Relaxed structures from a DFT study of the Ga vacancy at the Ga core of the 30° Shockley partial in GaP (F-43m)

They can include metastable forms and reference structures, such as a clean host or a free molecule. Learned potentials proposed many of the starting structures, and made any amorphous part.

The defect in the perfect supercell (Ga287P288, charge -2, net moment 1 μB), relaxed in r2SCAN:
575
Lattice="20.0321 -18.8864 0 20.0321 18.8864 0 0 0 15.4207" pbc="T T T"
Ga 4.443 -3.146 -0.002
P 13.352 2.366 -0.002
P 20.031 2.363 -0.001
Ga 15.578 3.158 0
P 15.576 5.513 0.003
P 22.255 5.51 0
Ga 17.798 6.307 0.002
P 17.796 8.664 0.003
P 24.48 8.658 0
Ga 20.018 9.447 0.002
Ga 26.704 9.445 -0.001
Ga 13.354 9.553 0.023
P 20.026 11.807 0.003
P 26.705 11.806 -0.001
Ga 15.476 12.554 0.022
Ga 22.246 12.591 0.001
P 22.252 14.953 -0.001
Ga 32.331 -6.337 1.815
Ga 18.912 -15.74 1.924
P 18.916 -13.377 1.925
P 25.596 -13.374 1.924
Ga 14.464 -12.591 1.925
Ga 21.142 -12.589 1.924
P 14.464 -10.228 1.925
P 21.143 -10.228 1.925
P 27.827 -10.223 1.918
Ga 10.012 -9.441 1.925
Ga 16.691 -9.441 1.925
Ga 23.373 -9.44 1.921
Ga 30.062 -9.426 1.903
P 10.012 -7.079 1.926
P 16.692 -7.08 1.925
P 23.379 -7.08 1.92
P 30.068 -7.075 1.889
Ga 12.238 -6.292 1.925
Ga 18.92 -6.294 1.924
Ga 25.619 -6.302 1.903
P 32.273 -3.957 1.889
P 5.56 -3.932 1.926
P 12.24 -3.931 1.925
P 18.92 -3.932 1.924
P 25.611 -3.938 1.915
Ga 27.854 -3.17 1.89
Ga 34.487 -3.167 1.903
Ga 7.785 -3.143 1.926
Ga 14.467 -3.143 1.925
Ga 21.151 -3.148 1.922
P 1.108 -0.787 1.925
P 7.787 -0.783 1.925
P 14.466 -0.783 1.925
P 21.147 -0.786 1.924
P 27.83 -0.799 1.915
P 34.494 -0.794 1.918
Ga 3.331 0.002 1.925
Ga 10.013 0.008 1.925
Ga 16.694 0.005 1.926
Ga 23.377 -0.003 1.921
Ga 30.061 -0.02 1.903
Ga 36.713 -0.007 1.921
P 3.336 2.363 1.925
P 10.014 2.366 1.925
P 16.691 2.364 1.928
P 23.371 2.36 1.925
P 30.049 2.352 1.92
P 36.721 2.359 1.924
Ga 25.599 3.144 1.923
Ga 32.271 3.144 1.922
Ga 5.561 3.154 1.924
Ga 12.24 3.162 1.925
Ga 18.918 3.153 1.927
P 12.239 5.517 1.923
P 18.915 5.512 1.929
P 25.595 5.508 1.926
P 32.27 5.509 1.925
Ga 7.792 6.309 1.921
Ga 14.465 6.31 1.933
Ga 21.14 6.299 1.928
Ga 27.82 6.295 1.925
P 14.462 8.657 1.93
P 21.139 8.659 1.929
P 27.819 8.658 1.926
Ga 23.363 9.445 1.928
Ga 16.678 9.454 1.936
P 16.69 11.809 1.929
P 23.366 11.806 1.928
Ga 18.903 12.588 1.933
Ga 25.59 12.593 1.927
P 18.91 14.951 1.922
Ga 21.13 15.737 1.925
Ga 26.718 -9.439 3.844
P 26.72 -7.08 3.842
Ga 22.265 -6.296 3.846
Ga 28.961 -6.304 3.816
P 22.264 -3.934 3.849
P 28.943 -3.941 3.838
P 35.605 -3.938 3.847
Ga 24.499 -3.154 3.842
Ga 31.178 -3.17 3.815
P 24.489 -0.79 3.848
P 31.162 -0.799 3.841
Ga 26.721 -0.011 3.842
Ga 33.385 -0.01 3.844
P 26.711 2.355 3.849
Ga 28.938 3.141 3.846
P 11.129 8.664 3.847
P 13.346 11.809 3.836
P 20.028 -16.525 3.852
Ga 22.253 -15.737 3.852
P 15.577 -13.378 3.852
P 22.256 -13.376 3.852
Ga 17.802 -12.591 3.852
Ga 24.484 -12.586 3.851
P 11.125 -10.228 3.853
P 17.803 -10.228 3.852
P 24.485 -10.226 3.85
Ga 13.351 -9.441 3.853
Ga 20.031 -9.441 3.851
P 13.352 -7.079 3.853
P 20.034 -7.08 3.851
Ga 8.898 -6.292 3.853
Ga 15.579 -6.292 3.852
P 8.9 -3.931 3.853
P 15.58 -3.931 3.852
Ga 4.444 -3.145 3.853
Ga 11.126 -3.142 3.853
Ga 17.808 -3.145 3.852
P 4.448 -0.784 3.853
P 11.127 -0.783 3.853
P 17.806 -0.784 3.853
P 37.832 -0.789 3.851
Ga 6.673 0.006 3.853
Ga 13.353 0.008 3.853
Ga 20.035 0.002 3.852
Ga 40.054 -0.002 3.852
P 6.675 2.365 3.852
P 13.353 2.366 3.853
P 20.031 2.363 3.854
P 33.383 2.357 3.851
Ga 22.259 3.148 3.853
Ga 35.607 3.144 3.851
Ga 8.902 3.158 3.852
Ga 15.58 3.154 3.858
P 8.903 5.515 3.851
P 15.578 5.51 3.86
P 22.255 5.51 3.855
P 28.933 5.506 3.851
Ga 11.131 6.31 3.85
Ga 17.802 6.301 3.859
Ga 24.481 6.295 3.854
Ga 31.158 6.295 3.852
P 17.802 8.659 3.861
P 24.479 8.657 3.855
Ga 20.024 9.446 3.859
Ga 26.704 9.445 3.854
Ga 13.359 9.455 3.853
P 20.03 11.806 3.86
P 26.705 11.807 3.854
Ga 15.57 12.582 3.853
Ga 22.25 12.591 3.858
P 22.253 14.953 3.853
Ga 17.793 15.732 3.85
Ga 18.913 -15.74 5.78
P 18.916 -13.377 5.78
P 25.596 -13.374 5.78
Ga 14.464 -12.592 5.78
Ga 21.142 -12.589 5.779
P 14.464 -10.228 5.78
P 21.144 -10.228 5.779
P 27.824 -10.225 5.778
Ga 10.012 -9.441 5.78
Ga 16.691 -9.442 5.779
Ga 23.374 -9.441 5.778
P 10.013 -7.079 5.781
P 16.691 -7.08 5.779
P 23.375 -7.08 5.775
P 30.047 -7.078 5.771
Ga 12.239 -6.292 5.78
Ga 18.92 -6.294 5.777
Ga 25.609 -6.299 5.771
Ga 32.278 -6.299 5.771
P 5.561 -3.932 5.781
P 12.24 -3.931 5.78
P 18.921 -3.933 5.779
P 25.603 -3.936 5.774
P 32.269 -3.936 5.77
Ga 27.838 -3.159 5.77
Ga 34.495 -3.158 5.775
Ga 7.785 -3.143 5.781
Ga 14.467 -3.143 5.78
Ga 21.152 -3.149 5.777
P 1.108 -0.786 5.781
P 7.788 -0.783 5.781
P 14.467 -0.783 5.781
P 21.148 -0.787 5.779
P 27.826 -0.793 5.774
P 34.495 -0.79 5.778
Ga 3.332 0.002 5.781
Ga 10.013 0.008 5.781
Ga 16.694 0.004 5.782
Ga 23.378 -0.004 5.777
Ga 30.055 -0.011 5.77
Ga 36.717 -0.006 5.779
P 3.336 2.363 5.78
P 10.014 2.366 5.781
P 16.692 2.364 5.785
P 23.372 2.359 5.779
P 30.047 2.356 5.776
P 36.721 2.36 5.78
Ga 25.6 3.142 5.778
Ga 32.272 3.143 5.778
Ga 5.562 3.154 5.78
Ga 12.241 3.158 5.781
Ga 18.919 3.152 5.784
P 12.239 5.514 5.782
P 18.916 5.511 5.787
P 25.595 5.507 5.78
P 32.27 5.508 5.779
Ga 7.792 6.305 5.779
Ga 14.465 6.306 5.787
Ga 21.142 6.298 5.785
Ga 27.82 6.295 5.779
P 14.461 8.663 5.792
P 21.14 8.658 5.787
P 27.819 8.658 5.78
Ga 16.686 9.448 5.789
Ga 23.365 9.444 5.784
Ga 10.023 9.45 5.776
P 16.685 11.807 5.792
P 23.367 11.806 5.786
Ga 18.908 12.59 5.787
Ga 25.591 12.593 5.783
P 18.913 14.952 5.782
Ga 21.135 15.737 5.781
P 20.028 -16.525 7.708
Ga 22.253 -15.737 7.708
P 15.577 -13.377 7.707
P 22.256 -13.376 7.707
Ga 17.802 -12.591 7.707
Ga 24.483 -12.586 7.708
P 11.126 -10.228 7.708
P 17.803 -10.228 7.707
P 24.484 -10.227 7.707
Ga 13.351 -9.441 7.707
Ga 20.031 -9.442 7.706
Ga 26.716 -9.439 7.71
P 13.352 -7.079 7.708
P 20.031 -7.081 7.705
P 26.71 -7.08 7.703
Ga 8.899 -6.292 7.709
Ga 15.579 -6.292 7.707
Ga 22.261 -6.296 7.704
Ga 28.946 -6.3 7.711
P 8.9 -3.931 7.708
P 15.58 -3.931 7.707
P 22.262 -3.934 7.705
P 28.938 -3.936 7.704
P 35.605 -3.933 7.711
Ga 24.496 -3.153 7.706
Ga 31.169 -3.156 7.711
Ga 4.444 -3.146 7.709
Ga 11.126 -3.142 7.708
Ga 17.809 -3.146 7.707
P 4.448 -0.785 7.708
P 11.127 -0.782 7.708
P 17.807 -0.785 7.709
P 24.487 -0.79 7.705
P 31.158 -0.789 7.703
P 37.832 -0.788 7.709
Ga 6.673 0.005 7.708
Ga 13.354 0.007 7.709
Ga 20.036 0.001 7.708
Ga 26.719 -0.009 7.706
Ga 33.384 -0.008 7.71
Ga 40.055 -0.002 7.709
P 6.675 2.365 7.708
P 13.353 2.366 7.71
P 20.032 2.361 7.71
P 26.71 2.357 7.705
P 33.383 2.359 7.707
Ga 22.26 3.147 7.708
Ga 28.936 3.145 7.704
Ga 35.607 3.145 7.708
Ga 8.902 3.157 7.709
Ga 15.578 3.157 7.713
P 8.902 5.515 7.709
P 15.575 5.517 7.718
P 22.257 5.508 7.711
P 28.933 5.509 7.706
Ga 11.13 6.308 7.711
Ga 17.801 6.303 7.715
Ga 24.483 6.294 7.709
Ga 31.158 6.296 7.707
P 11.125 8.663 7.711
P 17.797 8.662 7.72
P 24.481 8.656 7.71
Ga 20.023 9.446 7.715
Ga 26.706 9.444 7.709
Ga 13.35 9.456 7.723
P 13.342 11.813 7.725
P 20.023 11.807 7.717
P 26.707 11.806 7.71
Ga 15.567 12.591 7.723
Ga 22.247 12.592 7.713
P 22.253 14.953 7.71
Ga 17.795 15.734 7.711
Ga 18.912 -15.74 9.636
P 18.915 -13.377 9.635
P 25.595 -13.374 9.636
Ga 14.464 -12.59 9.635
Ga 21.141 -12.589 9.635
P 14.464 -10.227 9.635
P 21.142 -10.229 9.634
P 27.824 -10.223 9.639
Ga 10.013 -9.441 9.636
Ga 16.691 -9.441 9.635
Ga 23.371 -9.441 9.635
Ga 30.057 -9.427 9.648
P 10.013 -7.079 9.636
P 16.692 -7.08 9.634
P 23.369 -7.081 9.63
P 30.031 -7.073 9.649
Ga 12.239 -6.292 9.636
Ga 18.921 -6.294 9.634
Ga 25.603 -6.3 9.639
P 5.56 -3.932 9.637
P 12.24 -3.931 9.636
P 18.921 -3.933 9.634
P 25.605 -3.936 9.632
P 32.259 -3.921 9.648
Ga 34.487 -3.162 9.648
Ga 7.785 -3.143 9.636
Ga 14.467 -3.143 9.635
Ga 21.151 -3.149 9.634
P 1.108 -0.786 9.636
P 7.787 -0.783 9.636
P 14.467 -0.783 9.636
P 21.148 -0.787 9.635
P 27.827 -0.795 9.633
P 34.493 -0.791 9.639
Ga 3.331 0.002 9.636
Ga 10.013 0.008 9.636
Ga 16.694 0.005 9.636
Ga 23.378 -0.004 9.635
Ga 30.054 -0.005 9.639
Ga 36.714 -0.006 9.639
P 3.335 2.363 9.636
P 10.014 2.366 9.636
P 16.692 2.364 9.639
P 23.372 2.359 9.636
P 30.046 2.362 9.631
P 36.721 2.36 9.636
Ga 25.6 3.144 9.635
Ga 32.271 3.146 9.636
Ga 5.561 3.154 9.636
Ga 12.24 3.16 9.638
Ga 18.919 3.152 9.638
P 12.237 5.516 9.641
P 18.916 5.511 9.641
P 25.596 5.507 9.636
P 32.271 5.511 9.634
Ga 7.791 6.308 9.639
Ga 14.46 6.314 9.648
Ga 21.142 6.298 9.639
Ga 27.821 6.295 9.635
P 21.141 8.658 9.641
P 27.82 8.658 9.636
Ga 23.365 9.444 9.638
P 23.366 11.805 9.639
Ga 18.9 12.592 9.648
Ga 25.59 12.593 9.637
P 18.911 14.954 9.641
Ga 21.133 15.737 9.638
Ga 32.254 -6.281 9.676
Ga 27.846 -3.165 9.654
P 14.451 8.674 9.661
Ga 16.677 9.455 9.65
P 16.672 11.813 9.659
P 20.028 -16.525 11.563
Ga 22.252 -15.737 11.563
P 15.577 -13.375 11.562
P 22.254 -13.377 11.562
Ga 17.803 -12.589 11.563
Ga 24.481 -12.586 11.564
P 11.126 -10.228 11.563
P 17.804 -10.227 11.562
P 24.481 -10.229 11.561
Ga 13.352 -9.441 11.563
Ga 20.031 -9.441 11.562
Ga 26.712 -9.433 11.572
P 13.352 -7.079 11.563
P 20.032 -7.08 11.562
P 26.712 -7.079 11.556
Ga 8.899 -6.292 11.564
Ga 15.579 -6.292 11.563
Ga 22.263 -6.296 11.562
P 28.959 -3.952 11.563
P 8.9 -3.931 11.564
P 15.58 -3.931 11.563
P 22.262 -3.934 11.561
P 35.598 -3.921 11.583
Ga 24.497 -3.155 11.563
Ga 4.443 -3.146 11.564
Ga 11.126 -3.142 11.563
Ga 17.808 -3.145 11.562
P 4.447 -0.785 11.564
P 11.127 -0.782 11.564
P 17.807 -0.784 11.564
P 24.489 -0.79 11.561
P 31.158 -0.791 11.556
P 37.833 -0.786 11.565
Ga 6.672 0.005 11.563
Ga 13.353 0.008 11.564
Ga 20.035 0.001 11.563
Ga 26.721 -0.009 11.563
Ga 33.378 -0.006 11.572
Ga 40.053 -0.001 11.564
P 6.674 2.364 11.564
P 13.352 2.367 11.565
P 20.032 2.362 11.565
P 26.711 2.357 11.562
P 33.384 2.362 11.561
Ga 22.259 3.148 11.564
Ga 28.938 3.144 11.562
Ga 35.607 3.147 11.564
Ga 8.9 3.158 11.564
Ga 15.578 3.158 11.566
P 8.9 5.513 11.566
P 15.575 5.515 11.572
P 22.256 5.509 11.566
P 28.933 5.509 11.563
Ga 11.124 6.319 11.569
Ga 17.799 6.304 11.568
Ga 24.482 6.295 11.564
Ga 31.159 6.296 11.563
P 11.111 8.666 11.584
P 17.799 8.661 11.572
P 24.48 8.657 11.566
Ga 20.021 9.447 11.568
Ga 26.705 9.444 11.564
Ga 13.326 9.478 11.608
P 13.332 11.823 11.587
P 20.024 11.807 11.572
P 26.706 11.806 11.565
Ga 15.54 12.606 11.606
Ga 22.246 12.591 11.567
P 22.252 14.953 11.566
Ga 17.783 15.735 11.569
Ga 28.972 -6.335 11.655
Ga 31.21 -3.169 11.654
Ga 18.913 -15.736 13.491
P 18.917 -13.374 13.49
P 25.592 -13.379 13.49
Ga 14.464 -12.59 13.491
Ga 21.142 -12.588 13.49
P 14.465 -10.227 13.491
P 21.143 -10.227 13.49
P 27.823 -10.232 13.49
Ga 10.012 -9.441 13.491
Ga 16.691 -9.441 13.49
Ga 23.372 -9.44 13.49
Ga 30.027 -9.335 13.498
P 10.013 -7.079 13.491
P 16.692 -7.079 13.49
P 23.373 -7.081 13.489
P 30.251 -7.033 13.454
Ga 12.239 -6.292 13.491
Ga 18.92 -6.294 13.49
Ga 25.611 -6.305 13.488
P 32.295 -4.145 13.451
P 5.56 -3.932 13.492
P 12.24 -3.931 13.491
P 18.92 -3.932 13.49
P 25.608 -3.939 13.486
Ga 27.851 -3.168 13.483
Ga 34.391 -3.165 13.496
Ga 7.785 -3.143 13.491
Ga 14.467 -3.143 13.491
Ga 21.151 -3.149 13.489
P 1.106 -0.788 13.491
P 7.787 -0.783 13.491
P 14.466 -0.783 13.491
P 21.147 -0.787 13.49
P 27.83 -0.795 13.486
P 34.501 -0.788 13.49
Ga 3.329 0 13.491
Ga 10.013 0.008 13.491
Ga 16.694 0.006 13.491
Ga 23.378 -0.004 13.489
Ga 30.062 -0.01 13.488
Ga 36.711 -0.001 13.492
P 3.333 2.36 13.491
P 10.014 2.366 13.491
P 16.692 2.365 13.493
P 23.372 2.36 13.491
P 30.047 2.359 13.489
P 36.724 2.364 13.49
Ga 25.6 3.144 13.49
Ga 32.272 3.145 13.49
Ga 5.558 3.151 13.491
Ga 12.239 3.164 13.493
Ga 18.918 3.153 13.493
P 12.238 5.517 13.494
P 18.915 5.513 13.495
P 25.595 5.508 13.492
P 32.271 5.511 13.49
Ga 7.785 6.309 13.492
Ga 14.461 6.32 13.499
Ga 21.14 6.299 13.493
Ga 27.821 6.295 13.491
P 14.453 8.668 13.519
P 21.139 8.659 13.495
P 27.819 8.658 13.492
Ga 23.363 9.445 13.493
Ga 16.67 9.459 13.495
P 16.678 11.814 13.518
P 23.366 11.806 13.494
Ga 18.893 12.589 13.499
Ga 25.589 12.593 13.492
P 18.909 14.952 13.494
Ga 21.128 15.736 13.493
P 13.279 11.857 15.239
Ga 29.014 -6.339 15.304
Ga 31.228 -3.211 15.303
P 20.027 -16.526 15.418
Ga 22.251 -15.737 15.418
P 15.577 -13.376 15.418
P 22.255 -13.377 15.418
Ga 17.802 -12.59 15.418
Ga 24.482 -12.586 15.417
P 11.126 -10.228 15.419
P 17.803 -10.228 15.418
P 24.483 -10.228 15.417
Ga 13.352 -9.441 15.418
Ga 20.031 -9.441 15.417
Ga 26.714 -9.433 15.407
P 13.352 -7.079 15.418
P 20.032 -7.08 15.418
P 26.738 -7.078 15.405
Ga 8.898 -6.292 15.419
Ga 15.579 -6.292 15.418
Ga 22.263 -6.297 15.415
P 28.968 -3.958 15.395
P 8.9 -3.931 15.419
P 15.58 -3.931 15.418
P 22.262 -3.934 15.416
P 35.593 -3.95 15.401
Ga 24.497 -3.155 15.41
Ga 11.126 -3.142 15.418
Ga 17.808 -3.145 15.418
P 4.448 -0.785 15.419
P 11.127 -0.782 15.419
P 17.806 -0.784 15.419
P 24.488 -0.79 15.415
P 31.166 -0.817 15.405
P 37.831 -0.792 15.417
Ga 6.672 0.006 15.419
Ga 13.353 0.008 15.419
Ga 20.035 0.002 15.418
Ga 26.721 -0.01 15.411
Ga 33.378 -0.009 15.407
Ga 40.05 -0.004 15.418
P 6.676 2.365 15.418
P 26.711 2.357 15.417
P 33.383 2.36 15.417
Ga 22.259 3.148 15.418
Ga 28.938 3.144 15.416
Ga 35.606 3.146 15.417
Ga 8.902 3.161 15.418
P 8.905 5.516 15.417
P 28.933 5.509 15.418
Ga 11.129 6.335 15.417
Ga 24.481 6.295 15.419
Ga 31.158 6.296 15.418
P 11.136 8.679 15.401
Ga 17.769 15.725 15.417
